Simulation summary

formula & theory & remark & result \\
\hline
P21/m ZrTe3(001) on Fm-3m Ba2MgWO6(110) & r2SCAN+rVV10 & - & shortest nearest-neighbour distance across the interface 3.42 Å; interface dipole 0.0765 eV \\
Fddd BaAu2P4(001) on Fm-3m TmN(100) & r2SCAN+rVV10 with HSE06 band edges & 4f levels left out & Ec(BaAu2P4) - Ec(TmN) 0.182 eV \\
P4/nmm PbBrF(001) on Fd-3m Ge(100), coincidence cell 4 & r2SCAN+rVV10 with HSE06 band edges & - & Ev(PbBrF) - Ev(Ge) -2.93 eV; Ec(PbBrF) - Ec(Ge) -0.343 eV \\
F-43m SiC(110) on R-3m RbLaO2(10-14) & r2SCAN+rVV10 with HSE06 band edges & - & Ev(SiC) - Ev(RbLaO2) -0.230 eV; Ec(SiC) - Ec(RbLaO2) -2.75 eV \\